First-principles data

DFT-r2SCAN predicts that a Zn atom (bonded to 4 O; 3.80 Å from the defect) at interstitial H (charge -1; as H on metal; nearest metals Zn at 1.6 Å, In at 1.9 Å, Zn at 2.4 Å, Zn at 2.5 Å and Ga at 2.9 Å) in a-InGaZnO (In:Ga:Zn = 2:1:3) (remark: such values missed their lab check; a learned potential made the glass; usually not the lowest form at this charge) has a nuclear quadrupole coupling constant C_Q of ⁶⁷Zn of -18.9 MHz and an electric-field-gradient (EFG) asymmetry η of 0.58.
HSE06 on r²SCAN geometries gives a Zn atom (bonded to 4 O; 3.90 Å from the defect) (the lower in coupling of 2 such) at an O vacancy (charge 0; the missing O was bonded to 1 Ga and 3 Zn; nearest metals Zn at 1.4 Å, Zn at 1.8 Å, Zn at 2.1 Å, Ga at 2.2 Å and Ga at 3.5 Å) in amorphous Ga-Zn oxide (Ga:Zn = 1:1) (remark: such values missed their lab check; a learned potential made the glass) a nuclear quadrupole coupling constant C_Q of ⁶⁷Zn of 23.3 MHz.
r²SCAN with semicore states predicts that a Zn atom (bonded to 5 O at 1.99 to 2.16 Å) in indium zinc oxide (amorphous, 1 In per 5 Zn) (quenched structure 5, no defects) (remark: such values missed their lab check; a learned potential made the glass; the sign means little, as η is near 1) has a nuclear quadrupole coupling constant C_Q of ⁶⁷Zn of 12.1 MHz.
LAK on r²SCAN geometries gives a Zn atom (bonded to 4 O at 1.92 to 2.12 Å) in gallium zinc oxide (amorphous, 1 Ga per 5 Zn) (quenched structure 6, no defects) (remark: such values missed their lab check; a learned potential made the glass) a nuclear quadrupole coupling constant C_Q of ⁶⁷Zn of 27.1 MHz.
r²SCAN with semicore states predicts that a Zn atom (bonded to 4 O at 1.93 to 2.00 Å) in indium zinc oxide (amorphous, 1 In per 2 Zn) (quenched structure 3, no defects) (remark: such values missed their lab check; a learned potential made the glass) has a nuclear quadrupole coupling constant C_Q of ⁶⁷Zn of 17.3 MHz.
HSE06 on r²SCAN geometries gives a Zn atom (bonded to 4 O; to 5 O without the defect; 2.59 Å from the defect) at an O vacancy holding one H (charge -1; as H on metal; the missing O was bonded to 1 Ga and 3 Zn; nearest metals Ga at 1.8 Å, Zn at 2.0 Å, Zn at 2.0 Å, Zn at 2.6 Å and In at 3.3 Å) in a-InGaZnO (In:Ga:Zn = 1:3:6) (remark: such values missed their lab check; a learned potential made the glass; it may ionize in a larger cell; metals trap two of the electrons, and in HSE06 such forms are almost never as stable as charge +1) a nuclear quadrupole coupling constant C_Q of ⁶⁷Zn of 17.0 MHz.
LAK on r²SCAN geometries predicts that a Zn atom (bonded to 4 O at 1.96 to 2.01 Å) in indium zinc oxide (amorphous, 1 In per 3 Zn) (quenched structure 7, no defects) (remark: such values missed their lab check; a learned potential made the glass; the sign means little, as η is near 1) has a nuclear quadrupole coupling constant C_Q of ⁶⁷Zn of -17.5 MHz.
LAK on r²SCAN geometries gives a Zn atom (bonded to 4 O; 2.46 Å from the defect) at interstitial H (charge -1; as a hydroxyl; nearest metals Zn at 2.5 Å, Zn at 2.6 Å, In at 2.7 Å, In at 2.8 Å and In at 2.9 Å) in indium zinc oxide (amorphous, 2 In per 1 Zn) (remark: such values missed their lab check; a learned potential made the glass; metals trap two of the electrons, and in HSE06 such forms are almost never as stable as charge +1; includes a lasting rearrangement of the glass) a nuclear quadrupole coupling constant C_Q of ⁶⁷Zn of 19.0 MHz.
DFT-r2SCAN predicts that a Zn atom (bonded to 4 O; 2.40 Å from the defect) at an O vacancy (charge +2; the missing O was bonded to 1 Ga and 3 Zn; nearest metals Ga at 2.1 Å, Zn at 2.4 Å, Zn at 2.4 Å, Zn at 2.6 Å and Zn at 3.3 Å) in gallium zinc oxide (amorphous, 1 Ga per 2 Zn) (remark: such values missed their lab check; a learned potential made the glass; includes a lasting rearrangement of the glass) has a nuclear quadrupole coupling constant C_Q of ⁶⁷Zn of 14.9 MHz and an electric-field-gradient (EFG) asymmetry η of 0.66.
LAK on r²SCAN geometries predicts that a Zn atom (bonded to 4 O at 1.91 to 2.03 Å) in amorphous In-Ga-Zn oxide (In:Ga:Zn = 1:2:1) (defect-free, quenched sample 8) (remark: such values missed their lab check; a learned potential made the glass) has a nuclear quadrupole coupling constant C_Q of ⁶⁷Zn of 31.6 MHz.
LAK on r²SCAN geometries gives a Zn atom (with a share of the trapped electrons; neighbours O at 1.98, 2.06 and 2.13 Å; nearest metal Ga at 2.44 Å; 1.72 Å from the defect) at an O vacancy holding one H (charge -1; as H on metal; the missing O was bonded to 2 Ga and 2 Zn; nearest metals Ga at 1.6 Å, Zn at 1.7 Å, Zn at 2.0 Å, Ga at 2.5 Å and Zn at 3.4 Å) in InGaZnO4 (amorphous, quench rate = 3 K/ps) (remark: such values missed their lab check; a learned potential made the glass; it may ionize in a larger cell; metals trap two of the electrons, and in HSE06 such forms are almost never as stable as charge +1) a nuclear quadrupole coupling constant C_Q of ⁶⁷Zn of 20.9 MHz and an electric-field-gradient (EFG) asymmetry η of 0.11.